Computed values

SOGGA11 gives Cu2ZrBi2 (P-3m1) (remark: doubtful: it relaxed to a cell whose proportions differ from the given one's by over 8%) a calculated band-gap energy of 0.00 eV.
evGW0@r2SCAN predicts that hexagonal La₂O₃ (P3̄m1, no. 164) (strained +1.2% in shear between [0001] and [112̄0]) has a calculated lowest direct bandgap of 5.867 eV. Experimentally, La2O3 (C-form, Ia-3) has an optical gap of 5.6 eV (film, onset of strong absorption, UV absorption edge).
DFT-HSE06 predicts that monoclinic In₃PAsSb (Cm, no. 8) has a calculated lowest direct bandgap of 0.388 eV.
DFT-r2SCAN predicts that tetragonal Co₂GeS₄ (I4̄2m, no. 121) has a volume of 20.2 A^3/atom.